* Ba2Sn2As2P [C2/m]: r²SCAN+rVV10 CIELAB lightness L* 70, CIELAB a* 1, CIELAB b* -2, CIE 1976 a,b chroma 2
* monoclinic Y2Pd2Cu3 [#12]: DFT (r2SCAN) imaginary part of the interband dielectric function at 0.5 eV 78, imaginary part of the interband dielectric function at 0.75 eV 57, imaginary part of the interband dielectric function at 1 eV 46, imaginary part of the interband dielectric function at 1.25 eV 30, imaginary part of the interband dielectric function at 1.5 eV 21, imaginary part of the interband dielectric function at 2 eV 12
* orthorhombic NbPtB [#63]: DFT (r2SCAN) elastic stiffness C44 180 GPa, elastic stiffness C55 214 GPa, elastic stiffness C66 185 GPa
* Na3LiFeH6 [R-3m]: r²SCAN shifted to the HSE06 gap photon energy at which the direct absorption coefficient reaches 1 μm⁻¹ 3.91 eV, computed blueshift of the absorption onset from the bandgap 0.36 eV, photon energy at which the direct absorption coefficient reaches 10 μm⁻¹ 5.56 eV, direct absorption coefficient at 589 nm 0.00 per μm, ideal solar cell efficiency for a 0.5 μm thick absorber with direct absorption only 0.2 %
* monoclinic Ca2BiMnO6 [#11]: r²SCAN+U dE_g/dP -36.5 meV/GPa, computed V(dE_g/dV) 4.74 eV, computed rate of change of the minimum vertical gap with the natural logarithm of volume 4.18 eV, d(log moment)/d(log volume) 0.29, bulk modulus of elasticity 130 GPa
* tetragonal BaMgGa [#129]: DFT (r2SCAN) Mg–Ga nearest-neighbor distance 2.87 angstrom, Ba–Ga nearest-neighbor distance 3.56 angstrom
* tetragonal Pd6AuZn2 [#136]: DFT (r2SCAN) avg. Bader charge (Pd) -0.15 e, avg. Bader charge (Au) -0.30 e, avg. Bader charge (Zn) 0.60 e
* tetragonal Sr2RuAgN [#123]: DFT (r2SCAN) 450 nm reflectance 50 %, 550 nm reflectance 48 %, 633 nm reflectance 51 %, 650 nm reflectance 52 %
* tetragonal PuGa6 [#125]: DFT (r2SCAN) D_calc 8.13 g/cm^3
* tetragonal SrNiGaGe2 [#119]: DFT (r2SCAN) imaginary part of the interband dielectric function at 0.5 eV 27, imaginary part of the interband dielectric function at 0.75 eV 36, imaginary part of the interband dielectric function at 1 eV 23, imaginary part of the interband dielectric function at 1.25 eV 27, imaginary part of the interband dielectric function at 1.5 eV 24, imaginary part of the interband dielectric function at 2 eV 21
* V3Cr3Si2 [Pmm2]: DFT (r2SCAN) Fermi-level density of states 0.41 per eV per atom
* monoclinic La2NiPd [#11]: DFT (r2SCAN) Bader volume averaged over La sites 23.7 Å3, Bader volume averaged over Ni sites 22.5 Å3, Bader volume averaged over Pd sites 26.8 Å3